DFT results

ordered BaI1.5Br0.5 in P-3m1 | r2SCAN | harmonic average of the effective mass of holes over crystal directions: 0.793 m_0
Sr2Cu2HfSe5 in C2/m | r2SCAN (remark: doubtful: the gap is so narrow that the bands may be inverted) | CBM effective mass: 0.38 m_0
PtGeS in Pca21 | PBEsol | CBM effective mass: 0.24 m_0
TaCu in P21/m | r2SCAN | V/N: 15 Å3/atom